molybdenum (Mo) in Im-3m, O_i–S_Mo defect pair, supercell of 108 sites, d_pair = 2.39 Å, no host neighbors in common, CN(O–Mo) = 5
functional: r²SCAN
change in total relaxation volume on association of the two defects: 0.3 Å3
max. displacement of a matrix atom: 0.22 Å
Bader charge on O: -1.20 e
d_min(O-Mo): 1.99 Å
Bader charge on S: -0.97 e
d_min(S-Mo): 2.34 Å

metallic rhodium (Rh) in Fm-3m, Cu_Rh + O_i defect complex, 108-site supercell, pair separation 4.20 Å, 1 common host neighbor, O coordinated by 4 Rh
functional: r²SCAN
change in total relaxation volume on association of the two defects: -0.3 Å3
max. displacement of a matrix atom: 0.32 Å
Bader charge on Cu: 0.23 e
d_min(Cu-Rh): 2.51 Å
offset Δr(Cu) from the lattice site: 0.09 Å
Bader charge on O: -0.85 e